{"compound": "baddeleyite-type HfO2", "method": "r2SCAN meta-GGA", "average of the 7 shortest interatomic distances from the Hf site [angstrom]": 2.136}
{"compound": "monoclinic Hf3ZrSi4", "space_group": "Pm", "method": "r2SCAN meta-GGA", "average of the 7 shortest interatomic distances from the Hf site [angstrom]": 2.753}